hexagonal niobium diboride (NbB₂) in P6/mmm, Ca_Nb defect by PBEsol on r²SCAN geometries (remark: not checked against measurements) => solution energy (against bulk Ca and bulk Nb) 1.01 eV
HfC in Fm-3m, interstitial Zn by r²SCAN (remark: not checked against measurements) => solution energy (against bulk Zn) 6.27 eV
Ir_i in a-SiCN:H ([H] = 21 at.%), charge -1, Fermi level at mid-gap, mean over cells' lowest sites by HSE06 on r²SCAN geometries (remark: not checked against measurements; the glass is a bond-switching model; the guest binds to a flaw of the glass in some cells; the glass settled further in some cells) => solution energy (against a free Ir atom) -6.14 eV
Ga interstitial in a-HfO₂, charge +1, Fermi level at mid-gap, mean over cells' lowest sites by r²SCAN+rVV10 on r²SCAN geometries (remark: not checked against measurements; a learned potential made the glass; the glass settled further in some cells) => solution energy (against bulk Ga) 0.63 eV, solution energy (against a free Ga atom) -2.40 eV
hydrogenated amorphous silicon, with 10% H (modelled as H12Si108), one Xe atom, at one cell's lowest site, centred 2.47 Å from the nearest atom of the undisturbed glass, closest contact Xe to H 2.77 Å by r²SCAN+rVV10 (remark: not checked against measurements; a learned potential made the glass) => solution energy (from the free gas, negative if bound) -0.02 eV, zero-point correction to the solution energy 0.01 eV
tetragonal Al3 Ru2 in I4/mmm, Mg_Al defect, the lowest of the inequivalent sites, rich limits set by the pure elements or spontaneous vacancies, ignoring other compounds by PBEsol on r²SCAN geometries (remark: not checked against measurements) => solution energy (Ru-rich, Mg from bulk Mg) 0.28 eV, solution energy (Al-rich, Mg from bulk Mg) 1.40 eV
hexagonal niobium disilicide (NbSi₂) in P6₂22, bound B–vacancy pair, with the vacancy on the Nb site,, B next to 4 Si, including the vacancy's formation, B taken from B2H6 with release of H2, removed Nb referred to the pure element by r²SCAN+rVV10 on rescaled r²SCAN geometries (remark: not checked against measurements) => solution energy (without zero-point energy) 4.44 eV, solution energy (with zero-point energy from r2SCAN) 4.11 eV
hexagonal tantalum diboride (TaB₂) in P6/mmm, vanadium at the Ta position by RPBE on r²SCAN geometries (remark: not checked against measurements) => solution energy (against bulk V and bulk Ta) -0.24 eV
cubic Al1 Os1 in Pm3̄m, bound P–vacancy pair, with the vacancy on the Al site,, P next to 8 Os and 6 Al, including the vacancy's formation, P taken from PH3 with release of H2, removed Al referred to the pure element by r²SCAN (remark: not checked against measurements) => solution energy (without zero-point energy) 0.39 eV, solution energy (with zero-point energy) 0.19 eV
hexagonal dipalladium silicide (Pd₂Si) in P6̄2m, Hf_Si defect, the lowest of the inequivalent sites by r²SCAN (remark: not checked against measurements) => solution energy (against bulk Hf and bulk Si) 0.28 eV
hexagonal rhenium (Re) in P6₃/mmc, Cr_Re defect by PBEsol on r²SCAN geometries (remark: not checked against measurements) => solution energy (against bulk Cr) 0.65 eV
isolated Ni atom dissolved in a-SiOₓ of composition x = 1.5, charge -1, Fermi level at mid-gap, mean over cells' lowest sites by DD-PBE0 on r²SCAN geometries (remark: not checked against measurements; the glass is a bond-switching model) => solution energy (against a free Ni atom) 0.35 eV
excess Y atom dissolved in fluorosilicate glass (SiOF) at 7% F, charge +2, Fermi level at mid-gap, mean over cells' lowest sites by DD-PBE0 on r²SCAN geometries (remark: not checked against measurements; the glass is a bond-switching model) => solution energy (against a free Y atom) -5.07 eV
orthorhombic iridium monosilicide (IrSi) in Pnma, Na_Ir defect, rich limits set by the pure elements or spontaneous vacancies, ignoring other compounds by PBEsol on r²SCAN geometries (remark: not checked against measurements) => solution energy (Ir-rich, Na from bulk Na) 2.45 eV, solution energy (Si-rich, Na from bulk Na) 1.00 eV
Ni2Al3 in P-3m1, In on Al's site, the lowest of the inequivalent sites by PBEsol on r²SCAN geometries (remark: not checked against measurements) => solution energy (against bulk In and bulk Al) 0.92 eV
tetragonal N5 Ta4 in I4/m, W_Ta defect by r²SCAN (remark: not checked against measurements) => solution energy (against bulk W and bulk Ta) 2.21 eV
tetragonal titanium monoaluminide (TiAl) in P4/mmm, bound He–vacancy pair, with the vacancy on the Al site,, He next to 5 Ti and 7 Al, one Ti atom moved from its own site to a site of Al, including the vacancy's formation, He taken from He gas, removed Al referred to the pure element by RPBE on rescaled r²SCAN geometries (remark: not checked against measurements; run without spin, though r2SCAN would give the crystal moments) => solution energy (without zero-point energy) 4.04 eV, solution energy (with zero-point energy from r2SCAN) 4.10 eV
cubic tantalum metal (Ta) in Im3̄m, Nᵢ defect, most stable site, N next to 6 Ta, N taken from N2 gas by RPBE on rescaled r²SCAN geometries (remark: the same calculation in r2SCAN missed its lab check on heats of solution) => solution energy (without zero-point energy) -2.18 eV, solution energy (with zero-point energy from r2SCAN) -2.15 eV
tetragonal C1 N1 Ti2 in I4₁/amd, Oᵢ defect, most stable site, O takes a site of N and pushes that atom out, O next to 6 Ti and 1 C, one N atom moved from its own site to a site of C, host C displaced off the lattice sites, O taken from O2 gas by r²SCAN (remark: not checked against measurements; the lowest interstitial has a host atom off its site, which may take a high barrier to reach; in the undisturbed crystal it would dissolve less, bind to vacancies much more strongly and perhaps move faster) => solution energy (without zero-point energy) 0.73 eV, solution energy (with zero-point energy) 0.75 eV
interstitial Ca in a-Si:H with 10 at.% H, charge 0, mean over cells' lowest sites by r²SCAN (remark: not checked against measurements; a learned potential made the glass; the glass settled further in some cells) => solution energy (against bulk Ca) -1.64 eV, solution energy (against a free Ca atom) -3.75 eV
hexagonal vanadium mononitride (VN) in P6̄m2, Si_N defect, rich limits set by the pure elements or spontaneous vacancies, ignoring other compounds by optB86b-vdW on r²SCAN geometries (remark: not checked against measurements) => solution energy (V-rich, Si from bulk Si) 4.02 eV, solution energy (N-rich, Si from bulk Si) 6.76 eV
tetragonal N3 Ta4 in I4/mmm, vanadium at the Ta position, vacancy-ordered rock-salt structure, the lowest of the inequivalent sites by RPBE on r²SCAN geometries (remark: not checked against measurements) => solution energy (against bulk V and bulk Ta) -0.10 eV
a-HfAl₂O₅, one N2 molecule, at one cell's lowest site, centred 2.12 Å from the nearest atom of the undisturbed glass, closest contact N to O 2.40 Å by PBE0-D3(BJ) on r²SCAN+rVV10 geometries (remark: not checked against measurements; a learned potential made the glass; for the intact gas, which may also react with the glass) => solution energy (from the free gas, negative if bound) 0.83 eV
hexagonal Al1 N1 Ti2 in P6₃/mmc, Os_Ti defect by r²SCAN (remark: not checked against measurements) => solution energy (against bulk Os and bulk Ti) 2.75 eV